Within HSE06 on r2SCAN geometries, a Ga atom (bonded to 4 O at 1.79 to 1.90 Å) in amorphous InGaZnO₄ quenched at 3 K/ps (sample 3, generated by quenching, no defect introduced) (remark: such values missed their lab check; a learned potential made the glass) is found to have a ⁷¹Ga quadrupole coupling C_Q (eQV_zz/h) of 13.8 MHz.